Task: estimate the r²SCAN result for rock-salt TiC [Fm-3m] (species: O2).
Answer: −ΔE_rxn for O2 uptake 8.71 eV per molecule and O2 uptake by weight in the first reaction step 4.5 %